formula  case  theory  remark  core-level Hf 4f7/2 binding energy (from the vacuum level of the adsorbate-free surface, calibrated to one measured line) [eV]
pristine (001) facet of m-HfO2  surface Hf atom (bonded to 6 O; 0.9 Å below the adsorbate-free surface's top heavy atom) beside reacted SiH4 (split into SiH3 (on Hf and O) and H (on Hf)), coverage = 0.95/nm2  HSE06 ΔSCF on r²SCAN+rVV10 geometries  its lab check passed, but had no case like this; the surface is metastable, as it has a lower form; its calibration, in a metal, may not carry over; other products may be lower; less sure for a transition metal in a compound  22.11